Calculated properties

otherwise H-covered Si(110), band of the antisymmetric deformation of SiH3 bonded to Ge (4 modes per cell) at the reacting site after the step Si2H6(g) → SiH3* + SiH3* (at two bonded surface atoms (bare Ge and bare Ge)), 1.3 nm² cell by DFT (PBEsol) (remark: the product may have lower forms) => intensity-weighted average harmonic wavenumber 878 cm^-1
OH-terminated amorphous SiO₂ (4.1 OH nm⁻²), loss peak (mostly the O-H stretch of hydrogen-bonded OH bonded to Si; the lower in wavenumber of 2 such) in the infrared difference spectrum (after less before, reacting groups only, field normal to the surface, 20 cm-1 line width) of the step O-H* + SiMe3Cl → O-SiMe3* + HCl, lateral cell size 1.5 nm² by r2SCAN+rVV10 (remark: such values missed their lab check in r2SCAN+rVV10; one small patch, and a learned potential made the glass; the product may have lower forms) => harmonic frequency ω 3512 cm^-1